## reaction Mo(PhMe)2* → Mo(PhMe)* + PhMe* on Mo(110) precovered with 1.1 PhMe per nm², supercell area of 1.75 nm²
r2SCAN+rVV10//rev-vdW-DF2 results
remark: the same calculation in rev-vdW-DF2 missed its lab check on clean surfaces' barriers; the barrier may be far too high, as the path may not begin at the reactant's lowest pose; the path may rise further; any barrier to entering the layer is left out; only an estimate, as no saddle converged
energy of the transition state relative to the gas-phase reactant: -0.80 eV